extra O atom at an interstitial site near the amorphous Al2O3/amorphous InGaZnO4 interface, 2.3 Å into the amorphous InGaZnO4 from interface 1, bonded to 2 O at charge +2, bonded to 2 Ga + 1 Zn at charge -2, Fermi level at the VBM of amorphous InGaZnO4, against O2 molecules | hybrid DFT (HSE06) (remark: one site in one model; not checked against measurements) | formation energy (charge +1) -0.10 eV
amorphous SiO2 with 4.1 OH per 100 Å² of surface, reaction O-H* + Mo(cht)(CO)3 → O-Mo(CO)3(cht·H)* (Mo(cht)(CO)3 = tricarbonyl(cycloheptatriene)molybdenum) at a full inhibitor layer of (dimethylamino)trimethylsilane (bound by SiMe3(NMe2) + H* → SiC3H9* + C2H7N; 2.8 per nm²), 1.45 nm² cell, gas at 10 Pa | transition-state theory on optB88-vdW//r2SCAN+rVV10 (remark: not checked against measurements; an upper limit; from a constrained structure, not a true saddle; one patch of a glass that a learned potential made; the slab has a lower form; the true top may be higher; with estimated vibrations) | Arrhenius activation energy of the reaction from the adsorbed state (250 °C) 2.25 eV | log10 of the rate constant of the reaction from the adsorbed state in s⁻¹ (250 °C) -9.0 | log10 of the reaction probability per collision (250 °C) -20.0